DFT results

zinc-blende SiC, B-for-Si substitution (B<sub>Si</sub>), 1 in every 16 substituted by WC (remark: doubtful: it includes the strain energy of another functional's geometry) => energy of substitution 2.34 eV
Al<sub>3</sub>Co (P4/mmm), Mn-for-Co substitution (Mn<sub>Co</sub>), 1 in every 8 substituted by DFT-PBEsol => energy of substitution 0.90 eV
SnPb<sub>2</sub>Br<sub>2</sub>I<sub>4</sub> (P3m1), Cl-for-Br substitution (Cl<sub>Br</sub>) (next to 3 Pb), 1 in every 8 substituted by PBE+D3(BJ) => energy of substitution -0.16 eV
AlIn<sub>5</sub>P<sub>6</sub> (Pm), Hg-for-In substitution (Hg<sub>In</sub>) (site 2 of 5), 1 in every 10 substituted by WC (remark: doubtful: it includes the strain energy of another functional's geometry) => energy of substitution 1.32 eV
Ni<sub>2</sub>Pd (I4/mmm), Au-for-Ni substitution (Au<sub>Ni</sub>), 1 in every 18 substituted by DFT-PBE => energy of substitution 0.23 eV
PtMg<sub>2</sub>Si (P6<sub>3</sub>/mmc), Ni-for-Pt substitution (Ni<sub>Pt</sub>), 1 in every 8 substituted by DFT-PBE (remark: doubtful: it includes the strain energy of another functional's geometry) => energy of substitution 1.48 eV
Sb<sub>2</sub>STe<sub>2</sub> (P1), Sn-for-Sb substitution (Sn<sub>Sb</sub>) (site 4 of 6), 1 in every 12 substituted by PBE+D3(BJ) (remark: doubtful) => energy of substitution -0.32 eV
ThCr2Si2-type Pd<sub>2</sub>BaAs<sub>2</sub> (I4/mmm), Sr-for-Ba substitution (Sr<sub>Ba</sub>), 1 in every 5 substituted by DFT-r2SCAN => energy of substitution -0.02 eV
LaRh3B (Pm-3m), C substituting for B, 1 in 8 by SevenNet-l3i5 (machine-learned potential) => energy of substitution 1.42 eV
β-Si<sub>3</sub>N<sub>4</sub>, C-for-N substitution (C<sub>N</sub>) (site 1 of 2), 1 in every 16 substituted by PBE+D3(BJ) (remark: doubtful: it includes the strain energy of another functional's geometry) => energy of substitution 3.81 eV
Mo2SSeTe2 (P3m1, no. 156), substitutional Bi impurity at the S site, 1/4 substitution by PBE+D3(BJ) => energy of substitution 2.09 eV
Al<sub>2</sub>In<sub>6</sub>N<sub>7</sub>As (Cm), Mg-for-In substitution (Mg<sub>In</sub>) (site 5 of 6), 1 in every 12 substituted by DFT (LDA) (remark: doubtful: it includes the strain energy of another functional's geometry) => energy of substitution -1.33 eV
rhombohedral alite (Ca<sub>3</sub>SiO<sub>5</sub>), As-for-O substitution (As<sub>O</sub>) (site 1 of 9), 1 in every 15 substituted by PBE+D3(BJ) (remark: doubtful: it includes the strain energy of another functional's geometry) => energy of substitution 7.46 eV
AlB2 (P6/mmm), Cd substituting for Al, 1 in 8 by DFT-PBE (remark: doubtful: it includes the strain energy of another functional's geometry) => energy of substitution 2.50 eV
ZrCr3Al2C2 (P3m1), Mn substituting for Cr (site 1 of 3), 1 in 12 by SevenNet-0 (machine-learned potential) => energy of substitution -0.26 eV
Ti<sub>2</sub>NBr (P-6m2), O-for-N substitution (O<sub>N</sub>), -1% biaxial strain in the (0001) plane (indexed on the ordered cell), 1 in 9 by DFT-PBE (remark: doubtful: it includes the strain energy of another functional's geometry) => energy of substitution -1.50 eV
GaInTe<sub>2</sub> (R-3m), Pb-for-In substitution (Pb<sub>In</sub>), 1 in every 13 substituted by DFT-r2SCAN => energy of substitution 0.06 eV
LiPSe<sub>2</sub> (Cc), I-for-Se substitution (I<sub>Se</sub>) (2-fold site), +2.4% biaxial strain in the (100) plane (indexed on the ordered cell), 1 in 16 by PET-OMat-S (machine-learned potential) => energy of substitution 0.61 eV
GaIn<sub>5</sub>S<sub>6</sub>, Zn-for-In substitution (Zn<sub>In</sub>) (site 2 of 3) in a sheet, 1 in every 15 substituted by DFT-r2SCAN => energy of substitution 1.12 eV
CdNaP (P6<sub>3</sub>mc), Li-for-Cd substitution (Li<sub>Cd</sub>), 1 in every 8 substituted by MACE-MPA-0 (machine-learned potential) => energy of substitution -0.38 eV
In<sub>4</sub>AsP<sub>3</sub> (P-43m), Sn-for-P substitution (Sn<sub>P</sub>), 1 in every 12 substituted by vdW-DF-cx (remark: doubtful: it includes the strain energy of another functional's geometry) => energy of substitution 1.42 eV
Ge<sub>2</sub>SiC<sub>3</sub> (Cm), Sb-for-Ge substitution (Sb<sub>Ge</sub>) (3-fold site), 1 in every 12 substituted by DFT-r2SCAN => energy of substitution 2.34 eV
AlGa<sub>2</sub>P<sub>3</sub> (P3m1), Fe-for-Ga substitution (Fe<sub>Ga</sub>) (site 1 of 2), 1 in every 8 substituted by DFT-PBEsol => energy of substitution 1.87 eV
PtCrSe<sub>4</sub> (P-3m1), Br-for-Se substitution (Br<sub>Se</sub>) (next to 3 Cr), 1 in every 16 substituted by vdW-DF2 (remark: doubtful: it includes the strain energy of another functional's geometry) => energy of substitution -1.13 eV